Simulation summary

| Crystal | Space group | Case | Theory | Remark | Energy relative to the R-3m ordering with 40% unlike pairs [meV atom⁻¹] |
|---|---|---|---|---|---|
| Ca4As2HBr | R3m | R3m configuration, 30% heteroatomic pairs | LDA | doubtful: it includes the strain energy of another functional's geometry | 109.8 |
| GeBi2Te4 | R3m | R3m order with 20% unlike pairs | PET-MAD-S 1.6 (machine-learned potential) | doubtful: it includes the strain energy of another functional's geometry | 15.12 |
| SrBi2S4 | R3m | R3m order with 10% unlike pairs | LDA | doubtful: it includes the strain energy of another functional's geometry | 86.67 |